First-principles data

- interstitial N at the coincidence interface of tetragonal MoSi2(110) with TiN(001), one solute atom per 1.06 nm², matched at 6:12 surface cells, rotated by 1.7°, TiN strained by 2.7% and -3.8%: RPBE (remark: not checked against measurements; an idealized interface, with no sites tried inside the TiN) energy of the solute at its most stable segregation site minus that at an interstitial site in bulk MoSi<sub>2</sub> -3.38 eV